{"formula": "monoclinic AlGa5NAs5", "sg": "Pm, no. 6", "xc": "GFN1-xTB (tight binding)", "average volume per atom [A^3/atom]": 21.5}
{"formula": "orthorhombic ZrHf3", "sg": "Pmm2, no. 25", "xc": "LDA", "average volume per atom [A^3/atom]": 21.0}